- the transition state of the gas-phase oxygen transfer Ir(C2H4)(acac) + N2O → IrO(C2H4)(acac) + N2, singlet path; acac: acetylacetonate: ωB97X-D3(BJ) (remark: spin-contaminated) d(N–O) of the breaking bond 1.31 Å, Mayer bond order (MBO) of the N–O bond being broken 1.10, length of the developing iridium–oxygen bond 1.98 Å, Ir–O Mayer bond order (forming bond) 0.66